Calculations on Pd4Ti2HfSb4 (I-42m) with DFT-r2SCAN yield a largest shear thickness coupling k2 of 0.1 %, a largest clamped film e31f of 0.10 C/m² and a largest harvesting figure of 0.05 GPa.
With DFT-r2SCAN, we obtain for α-quartz-type boron arsenate a largest shear thickness coupling k2 of 1.4 %, a largest clamped film e31f of 0.29 C/m² and a largest harvesting figure of 1.5 GPa.
Calculations on ordered Sn0.5Ge0.5S (Pmc2_1) with r2SCAN+rVV10 and r2SCAN yield a largest shear thickness coupling k2 of 1.9 %, a largest clamped film e31f of 0.41 C/m² and a largest harvesting figure of 0.67 GPa.
With r2SCAN+rVV10 and r2SCAN, we obtain for Ga4InCuSe8 (P-42m) a largest shear thickness coupling k2 of 0.5 %, a largest clamped film e31f of 0.12 C/m² and a largest harvesting figure of 0.15 GPa.
Calculations on Ga2Se2S (Cc) with DFT-r2SCAN yield a largest shear thickness coupling k2 of 2.0 %, a largest clamped film e31f of 0.27 C/m² and a largest harvesting figure of 0.72 GPa.
With DFT-r2SCAN, we obtain for Al6Ca4O12S (I-43m) a largest shear thickness coupling k2 of 8.3 %, a largest clamped film e31f of 0.54 C/m² and a largest harvesting figure of 4.4 GPa.
Calculations on rhombohedral beta-copper thiocyanate with DFT-r2SCAN yield a largest shear thickness coupling k2 of 0.4 %, a largest clamped film e31f of 0.08 C/m² and a largest harvesting figure of 0.1 GPa.
With r2SCAN+rVV10 and r2SCAN, we obtain for GST-124 (GeSb2Te4) (R3m) a largest shear thickness coupling k2 of 2.9 %, a largest clamped film e31f of 0.80 C/m² and a largest harvesting figure of 0.6 GPa.
Calculations on Ga2CuAsTe2 (I-4m2) with r2SCAN+rVV10 and r2SCAN yield a largest shear thickness coupling k2 of 0.4 %, a largest clamped film e31f of 0.14 C/m² and a largest harvesting figure of 0.2 GPa.
With r2SCAN+rVV10 and r2SCAN, we obtain for PtS2 (P63mc) a largest shear thickness coupling k2 of 1.1 %, a largest clamped film e31f of 0.08 C/m² and a largest harvesting figure of 0.07 GPa.
With DFT-r2SCAN, we obtain for CuPt-ordered In0.5Ga0.5P (R3m) a largest shear thickness coupling k2 of 0.1 %, a largest clamped film e31f of 0.11 C/m² and a largest harvesting figure of 0.1 GPa.
With DFT-r2SCAN, we obtain for Cu2MgTiSe4 (I-42m) a largest shear thickness coupling k2 of 0.3 %, a largest clamped film e31f of 0.18 C/m² and a largest harvesting figure of 0.26 GPa.
Calculations on KB5O6(OH)4·2H2O (Aea2) with r2SCAN+rVV10 and r2SCAN yield a largest shear thickness coupling k2 of 1.5 %, a largest clamped film e31f of 0.11 C/m² and a largest harvesting figure of 0.32 GPa.
With DFT-r2SCAN, we obtain for half-Heusler CoHfSb (F-43m) a largest shear thickness coupling k2 of 0.6 %, a largest clamped film e31f of 0.39 C/m² and a largest harvesting figure of 0.71 GPa.
With PBEsol+U, we obtain for CuFeP2O7 (P1) a largest shear thickness coupling k2 of 3.0 %, a largest clamped film e31f of 0.61 C/m² and a largest harvesting figure of 2.6 GPa.
Calculations on CaSrNF (R3m) with DFT-r2SCAN yield a largest shear thickness coupling k2 of 6.8 %, a largest clamped film e31f of 0.65 C/m² and a largest harvesting figure of 2.3 GPa.
With r2SCAN+rVV10 and r2SCAN, we obtain for Ag2BaSiSe2S2 (C2) a largest shear thickness coupling k2 of 3.1 %, a largest clamped film e31f of 0.29 C/m² and a largest harvesting figure of 0.7 GPa.
With r2SCAN+rVV10 and r2SCAN, we obtain for AlZn2CuTe4 (I-42m) a largest shear thickness coupling k2 of 0.0 %, a largest clamped film e31f of 0.04 C/m² and a largest harvesting figure of 0 GPa.
With r2SCAN+U and HSE06, we obtain for FeZn2SbO6 (R3) a largest shear thickness coupling k2 of 1.3 %, a largest clamped film e31f of 0.69 C/m² and a largest harvesting figure of 2.1 GPa.
Calculations on Ca3C3Se (P-6m2) with DFT-r2SCAN yield a largest shear thickness coupling k2 of 14.3 %, a largest clamped film e31f of 1.06 C/m² and a largest harvesting figure of 9.9 GPa.
Calculations on PtZrGe (F-43m) with DFT-r2SCAN yield a largest shear thickness coupling k2 of 1.3 %, a largest clamped film e31f of 0.46 C/m² and a largest harvesting figure of 1.2 GPa.
With DFT-r2SCAN, we obtain for Be2MgS3 (Cc) a largest shear thickness coupling k2 of 0.3 %, a largest clamped film e31f of 0.14 C/m² and a largest harvesting figure of 0.3 GPa.
With DFT-r2SCAN, we obtain for Ag3SbS4 (I-42m) a largest shear thickness coupling k2 of 10.8 %, a largest clamped film e31f of 0.52 C/m² and a largest harvesting figure of 2.7 GPa.
With r2SCAN+rVV10 and r2SCAN, we obtain for MgGeSb2 (I-42d) a largest shear thickness coupling k2 of 0.1 %, a largest clamped film e31f of 0.05 C/m² and a largest harvesting figure of 0 GPa.
With DFT-r2SCAN, we obtain for calcium yttrium aluminate (CaYAlO4) (I4mm) a largest shear thickness coupling k2 of 1.9 %, a largest clamped film e31f of 0.67 C/m² and a largest harvesting figure of 3.1 GPa.
With DFT-r2SCAN, we obtain for anhydrous calcium tartrate (CaH4C4O6) (C222_1) a largest shear thickness coupling k2 of 0.6 %, a largest clamped film e31f of 0.12 C/m² and a largest harvesting figure of 0.28 GPa.
Calculations on TeSe2 (C2) with r2SCAN+rVV10 and r2SCAN yield a largest shear thickness coupling k2 of 38.5 %, a largest clamped film e31f of 1.36 C/m² and a largest harvesting figure of 9.4 GPa.
Calculations on Bi2Te3 (R3m) with r2SCAN+rVV10 and r2SCAN yield a largest shear thickness coupling k2 of 0.9 %, a largest clamped film e31f of 0.18 C/m² and a largest harvesting figure of 0.11 GPa.
Calculations on RePbO4Cl (Pmn2_1) with DFT-r2SCAN yield a largest shear thickness coupling k2 of 12.0 %, a largest clamped film e31f of 0.62 C/m² and a largest harvesting figure of 2.1 GPa.
Calculations on Ni4Ti2HfSb4 (I-42m) with DFT-r2SCAN yield a largest shear thickness coupling k2 of 0.5 %, a largest clamped film e31f of 0.29 C/m² and a largest harvesting figure of 0.39 GPa.
With DFT-r2SCAN, we obtain for ScAgCaF6 (P4_2nm) a largest shear thickness coupling k2 of 0.2 %, a largest clamped film e31f of 0.08 C/m² and a largest harvesting figure of 0.12 GPa.
Calculations on Al4Y4O11 (P1) with DFT-r2SCAN yield a largest shear thickness coupling k2 of 0.6 %, a largest clamped film e31f of 0.53 C/m² and a largest harvesting figure of 1.6 GPa.